First-principles data

r2SCAN run on TiN [Fm-3m], cleavage through a sheet of Hf on Ti sites in the (100) plane, 2.79 Hf per nm² or 1 per 4 primitive cells of the plane, neutral cell, cut between atomic planes 2.12 Å apart, with Ti and N outermost on both sides (remark: not checked against measurements) finished: E_seg per Hf atom (bulk → relaxed cleavage surface, negative values weaken cohesion) = -0.38 eV, relative shift of the relaxed separation work from the pure-crystal value = -5.8 %, relaxed work of separation W_sep (both surfaces combined) = 2.79 J m-2